| crystal | symmetry | system | theory | remark | result |
|---|---|---|---|---|---|
| α-Al2O3 | R-3c | C on Al's site next to C on Al's site, charge +2, Ci symmetry, local vibrational mode: the highest of 6, shared by the defect's C and C | RPBE at r2SCAN's lattice | its lab check passed, but had no case like this | ν_harm 1472 1/cm |
| neutral Ar atom interacting with a neutral Cs atom in vacuum | - | lowest-energy electronic solution found, vs. two non-interacting atoms | scalar-relativistic ωB97M-V | not checked against measurements | interaction energy ΔE_int at 0.6 Å 1006.4 eV; interaction energy ΔE_int at 0.7 Å 612.9 eV; interaction energy ΔE_int at 0.8 Å 401.5 eV; interaction energy ΔE_int at 0.9 Å 274.3 eV; interaction energy ΔE_int at 1 Å 192.5 eV; interaction energy ΔE_int at 1.1 Å 136.4 eV |
| periodic stack of TiO₂ and SiO₂ (110) layers sharing one rutile lattice | - | 3 and 1 cation planes in turn, stress-free, space group Pmma, the ideal rutile cell's axes a ≤ b, single domain at 0 K and fixed strain | DFT (PBEsol) | the same calculation in r2SCAN+rVV10 missed its lab check; functionals give different space groups; undoped rutile TiO2 comes out much too soft | directionally averaged static relative permittivity ε_r 464; static permittivity ε_⊥ perpendicular to the layers 47.2; static κ along the a axis 62.2; static dielectric constant along b 62.2; static dielectric constant along c 1270 |
| 4H-SiC | - | P atom occupying a Si lattice site complexed with a N atom occupying a C lattice site (P(Si)–N(C)), most stable configuration of each charge state | DFT (r2SCAN) | the pair may not be bound; not checked against measurements | (+2/0) transition level above the valence band 1.61 eV; pressure coefficient of the (+2/0) transition level relative to the valence band maximum 15 meV/GPa; pressure coefficient of the depth of the (+2/0) charge transition level below the conduction band edge -13 meV/GPa |
| a single Co adatom on Cu(111) | - | unreacted with the surface | r2SCAN+rVV10 | this method missed its lab check | adatom binding energy E_b, free-atom reference (positive = bound) 3.14 eV |
| fluorinated bixbyite In2O3(111), with 3.4 F per nm² | - | ligand transfer F* + SOCl2 → Cl* + SOFCl, which hands Cl to a top In atom (originally bonded to 3 O and 3 F), 1.78 nm² cell | HSE06-D3(BJ)//r2SCAN+rVV10 | not checked against measurements | adsorption energy before reaction (negative if bound) -0.95 eV; energy change from the separated reactants to the products as adsorbed, desorption not included 0.17 eV; overall reaction energy for the lowest-energy surface structure found, separated reactants to separated products -0.59 eV |
| SiHF adsorbed on Si-terminated C54-TiSi2(111) precovered with 17.6 Si per nm² | - | 1.36 nm² cell | optB88-vdW//rev-vdW-DF2 | the same calculation in rev-vdW-DF2 missed its lab check on clean surfaces; the surface itself rearranges; the layer rearranges into a lower form than its reference; the layer has a lower arrangement that the search missed; the search may have missed a lower arrangement of the layer | formation energy relative to HF(g), SiH₄(g) and H₂(g) -2.16 eV; adsorption energy relative to that on the clean surface (positive = destabilized) -0.60 eV |
| β-Si₃N₄ | P6₃/m, No. 176 | diffusion of the P(N)-Va(N) complex, path: the lowest for long-range travel along one line, charge +1 | DFT (r2SCAN) | a rival form or path lies close; not checked against measurements | activation energy for migration under hydrostatic strain, volume change -1.5% 4.916 eV; activation energy for migration under hydrostatic strain, volume change +1.5% 4.823 eV; E_m at -2% biaxial (001) in-plane strain 4.934 eV; E_m at +2% biaxial (001) in-plane strain 4.753 eV; activation energy for migration in the most favorable orientation, uniaxially stressed along [100] to -1% strain 4.921 eV; activation energy for migration in the most favorable orientation, uniaxially stressed along [100] to +1% strain 4.954 eV |
| reaction Sc(N(CH3)2)3* → Sc(N(CH3)2)2* + N(CH3)2* on Al/Sc-terminated Al3Sc(111) | - | - | rev-vdW-DF2 | this method missed its lab check | energy barrier for the surface reaction from the adsorbed initial state 0.74 eV; apparent activation energy relative to the gas-phase reactant -2.01 eV |
| YSi | Cmcm, No. 63 | interstitial Si (Siᵢ) | PBEsol + dilute-defect thermodynamics | not checked against measurements | low-temperature effective formation energy at exact stoichiometry 2.94 eV |
| gas-phase reaction CuEt → CuH + C2H4 | - | - | ωB97M(2)//PBE0-D3(BJ) | not checked against measurements | one-step enthalpy of the transition state relative to the reactants at 298 K 168.0 kJ mol⁻¹ |
| diffusive transport of manganese along the Cu(111)/TiN(111) coincidence interface (TiN terminated by N) | - | coincidence-site match of 4:3 surface cells, θ = 30°, TiN strain -2.4%, -2.4% | DFT (r2SCAN) | this method missed its lab check; an idealized interface | activation energy for diffusion along [1̄01] (including any defect formation energy) 1.00 eV; activation energy for diffusion along [12̄1] (including any defect formation energy) 1.00 eV; activation energy difference relative to bulk diffusion, along the easiest direction -0.88 eV; activation enthalpy of s·δ·D_gb relative to volume diffusion, lowest-energy direction -1.61 eV |
| SiFI on Si-terminated hexagonal MoSi₂(101̄1) | - | - | rev-vdW-DF2 | the surface itself rearranges | shortest Si-Si bond length at the adsorbate/surface interface 2.38 Å; nearest-neighbour Si_ads–Mo_surf distance 2.47 Å; nearest-neighbour I_ads–Si_surf distance 2.81 Å; F-Si bond length of the adsorbed species 1.62 Å; Si-I bond length of the adsorbed species 2.70 Å |
| Re(0001) at a terrace loading of 1.0 Br/nm² | - | etch step *ReBr + *Br → ReBr2(g) (the Re is an adatom, and takes Br from the terrace), 1.05 nm² supercell | r2SCAN+rVV10 | - | interatomic Re-Br distance in the activated complex (bond made by the reaction) 3.13 Å; length of the shortest of 3 scissile Re-Br bonds in the transition-state geometry 2.62 Å; length of the longest of 3 scissile Re-Br bonds in the transition-state geometry 4.19 Å; ω_imag at the TS, lower bound on its absolute value 73 1/cm |
| Be-Zr co-doped wurtzite GaN with 16.7% Be and 16.7% Zr on the cation sites | - | σ = 0, single SQS configuration, Ga₃₂Be₈Zr₈N₄₈ | DFT (r2SCAN) | the same calculation in r2SCAN+rVV10 missed its lab check | ε_xx^∞ (x ⊥ c) 5.89; electronic contribution-only relative permittivity ε_∞,33, 3 ∥ c 6.04 |
| hydroxylated m-HfO₂(1̄11) (2.3 terminal OH/nm², 2.3 bridging OH/nm²) | - | reaction OH* + aniline → NHPh* + H2O, 1.31 nm² periodic slab, gas held at 10 Pa | transition-state theory on r2SCAN+rVV10 | not checked against measurements; with estimated vibrations | Arrhenius-form activation energy for release of the gaseous product from the surface at 250 °C 1.08 eV; log10 of the pre-exponential of the product desorption step in s⁻¹ at 250 °C 16.6; log10 of the rate coefficient for desorption of the gaseous product in s⁻¹ at 250 °C 6.2 |